Computed values

At the r²SCAN on HSE06 geometries level, Ti on La's site in hexagonal La2O3 (space group P-3m1) (charge 0, spin 1/2, about Cs symmetry, nucleus: La with 7 O at 2.34 to 2.77 Å, 3.44 Å from the atom with the most spin) (remark: hardly checked against measurements for such a metal; the isotropic part lacks core polarization) shows a ¹³⁹La isotropic hyperfine coupling constant of 30.6 MHz and a b(¹³⁹La) (A∥ = a_iso + 2b) of -0.59 MHz.